DFT results

ordered Mg0.5Zn0.5 (P6_3/mmc), -2% biaxial strain in the (0001) plane; CHGNet 0.3.0 (machine-learned potential); atomic volume: 18.0 Å³/atom
Nb4Ta3P7 (C2/m); MACE-MPA-0 (machine-learned potential); lowest zone-center optical phonon frequency (negative if imaginary): 38.59 cm^-1